CaAuAl [Pnma], neutral gold self-interstitial, cell size N_atoms = 24
functional: optB88-vdW
density of electronic states g(E) within roughly 0.4 eV on either side of the Fermi level: 0.448 states/eV per atom

Mg2La2Sb2O [I4/mmm]
functional: HSE
density of electronic states g(E) within roughly 0.4 eV on either side of the Fermi level: 0.370 states/eV per atom

L12 Pt3Sn, aluminum substituting for tin, 1 of 8 replaced
functional: r2SCAN-L
density of electronic states g(E) within roughly 0.4 eV on either side of the Fermi level: 0.375 states/eV per atom

ZrPdAg [P4/nmm], Mo substituting for Zr, 1 in 8
functional: r2SCAN+SOC
density of electronic states g(E) within roughly 0.4 eV on either side of the Fermi level: 0.467 states/eV per atom